Computed values

Crystal & Symmetry & Functional & Result \\
\hline
ScInO3 & R3c, rhombohedral & SevenNet-l3i5 (machine-learned potential) & stiffness matrix element C44 66.21 GPa; isotropic Poisson ratio (VRH) 0.322; polycrystalline longitudinal sound velocity 6.706 km s⁻¹; polycrystalline transverse sound velocity 3.433 km s⁻¹; Debye temperature from elastic wave velocities 492.0 K \\
ZnAlGaSe4 & I-4, tetragonal & MACE-MPA-0 (machine-learned potential) & stiffness matrix element C44 33.76 GPa; largest normal-mode wavenumber at the simulation cell's Brillouin-zone center 336.6 1/cm; mixing enthalpy with respect to I-4 ZnAl2Se4 and I-4 ZnGa2Se4 1.554 meV atom⁻¹; isotropic Poisson ratio (VRH) 0.257; polycrystalline longitudinal sound velocity 4.044 km s⁻¹; polycrystalline transverse sound velocity 2.311 km s⁻¹ \\
Y6GaC2Pb & P4/mmm, tetragonal & PET-OMAD-S (machine-learned potential) & stiffness matrix element C44 59.73 GPa; largest normal-mode wavenumber at the simulation cell's Brillouin-zone center 503.8 1/cm \\
zircon ThGeO4 & - & MACE-MPA-0 (machine-learned potential) & stiffness matrix element C44 50.06 GPa; isotropic Poisson ratio (VRH) 0.337; polycrystalline longitudinal sound velocity 5.638 km s⁻¹; polycrystalline transverse sound velocity 2.798 km s⁻¹; Debye temperature from elastic wave velocities 382.1 K \\
HfZrCN & P3m1, trigonal & PET-MAD-S 1.6 (machine-learned potential) & stiffness matrix element C44 105.3 GPa \\
GaAlPSb & P3m1 & PET-OMat-S (machine-learned potential) & stiffness matrix element C44 23.71 GPa; isotropic Poisson ratio (VRH) 0.287; empirical-model Hv 4.326 GPa; polycrystalline longitudinal sound velocity 4.861 km s⁻¹; polycrystalline transverse sound velocity 2.656 km s⁻¹; Debye temperature from elastic wave velocities 299.6 K \\
Ir3PtAg4 & P-6m2 & PET-OMat-S (machine-learned potential) & stiffness matrix element C44 31.38 GPa; largest normal-mode wavenumber at the simulation cell's Brillouin-zone center 215.7 1/cm; mixing enthalpy with respect to P-6m2 IrAg and P-6m2 PtAg 16.22 meV atom⁻¹; isotropic Poisson ratio (VRH) 0.350; polycrystalline longitudinal sound velocity 4.121 km s⁻¹; polycrystalline transverse sound velocity 1.979 km s⁻¹ \\
TiTaSi2 & R-3m, rhombohedral & PET-OMat-S (machine-learned potential) & stiffness matrix element C44 89.37 GPa \\
Mg4SnSi3N8 & P3m1, trigonal & MACE-MPA-0 (machine-learned potential) & stiffness matrix element C44 43.55 GPa; largest normal-mode wavenumber at the simulation cell's Brillouin-zone center 959.5 1/cm; mixing enthalpy with respect to P3m1 MgSiN2 and P3m1 MgSnN2 -17.38 meV atom⁻¹; isotropic Poisson ratio (VRH) 0.337; polycrystalline longitudinal sound velocity 7.324 km s⁻¹; polycrystalline transverse sound velocity 3.633 km s⁻¹ \\
Li4TaBiNb2O12 & R3, rhombohedral & SevenNet-0 (machine-learned potential) & stiffness matrix element C44 58.38 GPa; largest normal-mode wavenumber at the simulation cell's Brillouin-zone center 835.5 1/cm; isotropic Poisson ratio (VRH) 0.252; polycrystalline longitudinal sound velocity 5.391 km s⁻¹; polycrystalline transverse sound velocity 3.104 km s⁻¹; Debye temperature from elastic wave velocities 457.7 K \\
HfMoN2 & P-6m2, hexagonal & PET-MAD-S 1.6 (machine-learned potential) & stiffness matrix element C44 138.6 GPa; isotropic Poisson ratio (VRH) 0.225; polycrystalline longitudinal sound velocity 6.131 km s⁻¹; polycrystalline transverse sound velocity 3.653 km s⁻¹; Debye temperature from elastic wave velocities 543.8 K \\
InSbSeTe2 & R3m, rhombohedral & PET-MAD-S 1.6+D3(BJ) (machine-learned potential) & stiffness matrix element C44 10.16 GPa; isotropic Poisson ratio (VRH) 0.300 \\
InGaAlAs3 & P3m1, trigonal & PBEsol & stiffness matrix element C44 30.16 GPa; isotropic Poisson ratio (VRH) 0.277; empirical-model Hv 5.199 GPa; polycrystalline longitudinal sound velocity 4.768 km s⁻¹; polycrystalline transverse sound velocity 2.650 km s⁻¹; Debye temperature from elastic wave velocities 302.0 K \\
Zr3WTiC5 & R3m, rhombohedral & SevenNet-l3i5 (machine-learned potential) & stiffness matrix element C44 174.0 GPa; isotropic Poisson ratio (VRH) 0.261 \\
Fe2SeTe & P-6m2 & PET-OMat-S (machine-learned potential) & stiffness matrix element C44 13.08 GPa; isotropic Poisson ratio (VRH) 0.375; polycrystalline longitudinal sound velocity 3.348 km s⁻¹; polycrystalline transverse sound velocity 1.496 km s⁻¹; Debye temperature from elastic wave velocities 191.6 K \\
InGaO3 & R3c & PBEsol & stiffness matrix element C44 65.52 GPa; isotropic Poisson ratio (VRH) 0.313; polycrystalline longitudinal sound velocity 6.278 km s⁻¹; polycrystalline transverse sound velocity 3.278 km s⁻¹; Debye temperature from elastic wave velocities 490.1 K \\